DFT results

ωB97M-V//ωB97X-D3(BJ) run on gas-phase ion-pair formation e⁻ + MoCpH(CO)2 → MoH(CO)2⁺ + Cp⁻ + e⁻ (remark: not checked against measurements; a ground state's spin is unsure) finished: thermochemical onset at 0 K = 9.85 eV
rev-vdW-DF2 run on surface reaction cyclo[CH(O)CH2CHCHCHCH](ads) → cyclo[CCH2CH(O)CHCHCH](ads) + H(ads) on Mo(110) (remark: not checked against measurements) finished: reaction energy for separately adsorbed reactants and products = -0.39 eV
LAK on r2SCAN geometries run on a-Ga2O3, O atom (bonded to 3 Ga at 1.84 to 1.88 Å), melt-quench model no. 1, without defects (remark: such values missed their lab check; a learned potential made the glass) finished: nuclear quadrupole coupling constant C_Q of ¹⁷O = 5.79 MHz
transition-state theory on PBE0-D3(BJ) run on gas-phase reaction Sn(iPr)(NMe2)3 + NH3 → Sn(iPr)(NH2)(NMe2)2 + HNMe2 (remark: not checked against measurements; the barrier from the reactants' complex may be much higher) finished: log10 k_eff (s⁻¹) per molecule at 100 Pa co-reactant pressure and 200 °C = -2.5, log10 k_eff (s⁻¹) per molecule at 100 Pa co-reactant pressure and 300 °C = -1.6, log10 k_eff (s⁻¹) per molecule at 100 Pa co-reactant pressure and 400 °C = -0.9
PBE0-D3(BJ)/SMD//B3LYP-D4 run on oxidation by aqueous H2O2 of the Ge–H bond in SiGe modeled as a Ge(GeH3)2(SiH3)–H cluster, oxidation by a one-step mechanism, 1 mol dm⁻³ etchant, 3 explicit water molecules added (remark: this method missed its lab check) finished: Gibbs free energy of the reactant complex relative to the separated reactants at 25 °C = 25.2 kJ/mol, transition-state free energy at 25 °C referenced to infinitely separated reactants (Ge–O and H–O bonds formed, Ge–H and O–O bonds broken, 4 H transferred) = 120.6 kJ/mol, G_rel of the product complex (25 °C, reference: infinitely separated reactants) = -330.1 kJ/mol
PBEsol on rescaled r2SCAN geometries run on W (tungsten) in No. 229, substrate-free layer, 0.45 nm thick, parallel to the (110) plane, number of atomic layers: 2, T: 300 K, transport axis: [1-1-1] (remark: not checked against measurements) finished: ballistic conductance per unit width at E − E_F = -0.2 eV = 8.36 G₀/nm, ballistic conductance per unit width at E − E_F = -0.1 eV = 8.83 G₀/nm, ballistic conductance per unit width at E − E_F = +0.1 eV = 9.40 G₀/nm, ballistic conductance per unit width at E − E_F = +0.2 eV = 8.95 G₀/nm
HSE06-D3(BJ)//r2SCAN+rVV10 with a ωB97M-V cluster correction run on Si(111), with one H on each top Si atom, etch step (*Si)SiCl3 + H(g) → *Si• + SiHCl3(g) (H• breaking the last Si-Si back bond), 1.15 nm² cell (remark: not checked against measurements) finished: ΔE (separated reactants → separated products) = -0.73 eV, energy of the adsorbed product state with respect to the separated reactants = -1.13 eV, desorption energy of the volatile product = 0.40 eV
transition-state theory on HSE06-D3(BJ)//r2SCAN+rVV10 run on a-TiO2 (4.1 OH/nm²), reaction O-H* + Ru(EtCp)2 → O-Ru(EtCp)* + EtCpH (Ru(EtCp)2 = bis(ethylcyclopentadienyl)ruthenium), 10 Pa gas pressure, 1.46 nm² cell (remark: r2SCAN+rVV10 missed its lab check on sticking probabilities; one patch of a glass that a learned potential made) finished: log10 of the net turnover frequency in s⁻¹ at 150 °C, neglecting competing reactions = -13.8, log10 of the net turnover frequency in s⁻¹ at 250 °C, neglecting competing reactions = -8.4, log10 of the net turnover frequency in s⁻¹ at 350 °C, neglecting competing reactions = -6.3, log10 of the net turnover frequency in s⁻¹ at 450 °C, neglecting competing reactions = -5.1
RPBE//rev-vdW-DF2 run on Rh2Si in Pnma, (111) surface, outer planes as cut: Rh/Rh/Rh/Rh at depths of 0.0/0.2/0.3/0.5 Å, axes: 5.5 × 3.9 × 7.4 Å (remark: not checked against measurements) finished: work function φ = 4.37 eV
r2SCAN+rVV10 run on hydroxylated m-HfO2(001) (7.6 μ-OH per nm²), band of the skeletal bend at OH bonded to two Hf (mixed with the antisymmetric Hf-O stretch of OH bonded to two Hf; bend of OH bonded to two Hf; one mode per cell) at the reacting site before the step O-H* + HfCl4 → O-HfCl3* + HCl, 1.1 nm² supercell (remark: not checked against measurements; less sure, as it couples to atoms that were held) finished: infrared intensity per cell for polarization perpendicular to the surface = 3.2 km/mol
HSE06 on r2SCAN+rVV10 geometries run on wurtzite AlN with 25% Zn and 25% Si on the cation sublattice, no applied stress, one quasirandom Al24Zn12Si12N48 supercell, single-domain homogeneous reversal by way of the h-BN-type structure finished: calculated band-gap energy (at the transition state) = 2.94 eV
r2SCAN+rVV10 run on a-SiO2 (4.1 OH/nm²), reaction O-H* + Ru(EtCp)2 → O-Ru(EtCp)* + EtCpH (Ru(EtCp)2 = bis(ethylcyclopentadienyl)ruthenium) at a full inhibitor layer of acetylacetone (enol) (bound by Hacac → C5H7O2* + H*; 0.7 per nm²), 1.45 nm² surface unit cell (remark: not checked against measurements; one patch of a glass that a learned potential made; the slab has a lower form) finished: apparent barrier (transition state vs. separated reactants) = 0.93 eV, reaction barrier from the adsorbed state = 1.99 eV, energy of the adsorbed products relative to the separated reactants = -0.26 eV, reaction energy between isolated reactants and isolated products = 1.93 eV
ωB97X-D3(BJ) run on gas-phase reaction GeH4 + CH3OH → GeH3OCH3 + H2 finished: ΔS‡(298 K, 1 bar) relative to separated reactants on the singlet surface = -127.8 J/(mol K), zero-point energy of the singlet transition state relative to the separated reactants = -5.9 kJ/mol
DFT (r2SCAN) run on monoclinic zirconium oxide in No. 14, N–H defect pair (N(O)–H(i)), charge +2, at a 3-fold site of O, C1 symmetry, local vibrational mode: the 3rd highest of 3, mainly a stretch of O-N (remark: its lab check passed, but had no case like this) finished: harmonic vibrational frequency = 888 1/cm, harmonic vibrational frequency of the deuterated defect (H → D) = 883 1/cm, harmonic vibrational frequency with the defect's ¹⁴N replaced by ¹⁵N = 873 1/cm, ω_harm (¹⁶O→¹⁸O, one O at 1.48 Å from defect N) = 867 1/cm
DFT (r2SCAN) run on MoSi2 (molybdenum disilicide) in No. 139, C11b phase, under uniaxial tensile stress along [001] finished: deformation energy ΔE at 1% strain in tension = 2.1 meV atom⁻¹, deformation energy ΔE at 2.5% strain in tension = 12.3 meV atom⁻¹, deformation energy ΔE at 5% strain in tension = 45.5 meV atom⁻¹, deformation energy ΔE at 7.5% strain in tension = 94.8 meV atom⁻¹
RPBE run on fcc Cu Σ3(111)[1-10] symmetrical tilt grain boundary with W solute, area per solute atom of 0.66 nm² (remark: the same calculation in r2SCAN missed its lab check) finished: solute binding energy at the most stable site relative to a substitutional site in bulk Cu, negative if bound = -0.04 eV
ωB97M-V//r2SCAN+rVV10 run on Si0.5Ge0.5(100)-(2×1) slab with one Cl adsorbed on each atom of the surface dimers, reaction Cl* + SiHCl3 → H* + SiCl4, 1.22 nm² surface unit cell (remark: not checked against measurements; one random arrangement of the alloy) finished: energy of the adsorbed products relative to the separated reactants = -0.62 eV, reaction energy between isolated reactants and isolated products = -0.24 eV, E_des of the gaseous product = 0.38 eV
PBE0-D3(BJ)//ωB97X-D3(BJ) run on electron-attachment-induced OH loss from gas-phase SeO(OH) giving SeO⁻ (remark: not checked against measurements) finished: thermochemical onset at 0 K = 1.15 eV
rev-vdW-DF2 run on H2* + Cl* → HCl* + H* on Ru(0001) (remark: this method missed its lab check; probably too high; only an estimate, as no saddle converged) finished: barrier height from the separately adsorbed reactants = 1.49 eV
ωB97M(2)//PBE0-D3(BJ) run on gas-phase reaction Pt(CH3)3Cp → Pt(CH3)2 + cyclo[CH(CH3)CHCHCHCH] (remark: the same calculation in ωB97M-V missed its lab check on main-group barriers) finished: one-step enthalpy of activation, 298 K = 193.2 kJ/mol
r2SCAN-D4//ωB97X-D3(BJ) run on gaseous HfMe(NMe2)2, name: bis(dimethylamido)(methyl)hafnium (remark: not checked against measurements) finished: IE_v = 5.86 eV, first adiabatic ionization energy = 5.59 eV, vertical electron affinity = 0.08 eV, adiabatic electron affinity (AEA) = 0.09 eV, anion vertical detachment energy = 0.20 eV
HSE06 on r2SCAN+rVV10 geometries run on O-deficient monoclinic ZrO2 (P21/c) with 3.12% of O sites vacant and uncompensated, coherent with the polar phase's (001) plane at 0% biaxial strain, in its own energetically preferred orientation, Zr32O62 simulation cell (remark: not checked against measurements) finished: calculated band-gap energy (counting any defect levels) = 1.52 eV
HSE06-D3(BJ) on r2SCAN+rVV10 geometries run on bilayer of WSSe (S-W-Se from the bottom) sliding from AbA BaB to AbA CbC stacking, stacking sequence read from the bottom up, capital letters denote anions (remark: not checked against measurements) finished: Δ(V_vac,top − V_vac,bottom) = -11.0 mV, magnitude of ΔP_2D/2 on switching (out-of-plane dipole per unit area) = 0.049 pC/m
r2SCAN on HSE06 geometries run on 4H-silicon carbide, F–P defect pair (F(C)–P(Si)), 4H polytype, charge +1, spin 1/2, on the hexagonal site of Si and the quasi-cubic site of C, about C1 symmetry, nucleus: Si with 3 C at 1.86 to 1.88 Å, with the most spin (remark: the isotropic part lacks core polarization) finished: ²⁹Si isotropic hyperfine coupling constant = -465 MHz, b(²⁹Si) (A∥ = a + 2b) = -59.8 MHz
ωB97M-V//ωB97X-D3(BJ) run on the gas-phase dissociative electron attachment e⁻ + BBr2I → BBrI + Br⁻ (remark: not checked against measurements) finished: thermochemical onset at 0 K = 0.98 eV
LAK on r2SCAN geometries run on amorphous InGaZnO4, In atom (neighbours O at 2.14, 2.14, 2.15, 2.17 and 2.25 Å; nearest metal In at 3.19 Å; 4.31 Å from the defect) at an O vacancy holding one H (charge 0; as H on metal; the missing O was bonded to 1 In, 1 Ga and 1 Zn; nearest metals Ga at 1.8 Å, In at 2.0 Å, Zn at 2.5 Å, Zn at 2.8 Å and Ga at 3.6 Å) (remark: a learned potential made the glass; it may ionize in a larger cell; this form is never the stable one in HSE06) finished: s-orbital spin population in the atom's PAW sphere = 0.002 electrons, p-projected spin density integrated over the atomic PAW sphere = 0.001 electrons, local d spin magnetization in the PAW sphere = 0.000 electrons
scalar-relativistic ωB97M-V run on isolated He⁰–Sr⁰ atom pair, spin treatment: unrestricted, state: lowest found (remark: unlike r2SCAN's) finished: N_α − N_β at R = 0.5 Å = 0.00
B2GP-PLYP-D3(BJ)//ωB97X-D3(BJ) run on gas-phase ion-pair formation e⁻ + acnac → CH3NCCHC(O)CH3⁺ + CH3⁻ + e⁻, parent molecule: the neutral radical of the 4-methylamino-3-penten-2-onato ligand (remark: not checked against measurements) finished: thermochemical onset at 0 K = 9.52 eV
r2SCAN (VASP) run on InP (indium(III) phosphide) in No. 216, boron replacing indium at the intrinsic stacking fault on the (111) plane, charge q = 0, vs. the same site in the bulk crystal (remark: not checked against measurements) finished: site energy at 0.4 Å from the fault center toward the cation face (hexagonal stacking) = 0.040 eV, relative defect energy ΔE at a hexagonal (h) site 3.0 Å from the fault mid-plane towards the anion-polar face = 0.068 eV, site energy ΔE in a cubic stacking environment, 3.9 Å from the centre of the planar defect towards the cation-terminated face = -0.015 eV, site energy ΔE in a cubic stacking environment, 10.7 Å from the centre of the planar defect towards the cation-terminated face = 0.001 eV
r2SCAN+rVV10 with HSE06 band edges run on trigonal tellurium, substitutional C dopant (C(Te)) (remark: an unsure finite-size correction; a charge may not be stable; unreliable, as a larger cell changes the relaxation energy greatly; this method missed its lab check on levels) finished: average phonon energy ⟨ħω⟩ for hole trapping at a defect of charge -2 = 16 meV
ωB97M-V//ωB97X-D3(BJ) run on the gas-phase dissociation PMe2(OSiMe3) → PMe(OSiMe3) + CH3 (remark: not checked against measurements) finished: bond strength (BDE, 0 K) = 3.11 eV
r2SCAN+rVV10 run on As on P's site in free-standing monolayer phosphorene (remark: not checked against measurements) finished: formation energy when neutral (from solid As and black P) = 0.13 eV, formation energy when neutral (with P from the monolayer itself and the rest from the elements) = 0.22 eV